Simulation summary

compound	case	functional	N(E) within ~0.2 eV of EF [states/eV per atom]	mean magnitude of the group velocity on the Fermi surface [10⁵ m/s]	strain energy per atom [meV atom⁻¹]	uniaxial tensile stress (negative in compression) [GPa]
L12 Ni3Sn	+0.8% [001] uniaxial strain	HSE06 hybrid DFT	0.422	2.341	0.443	1.368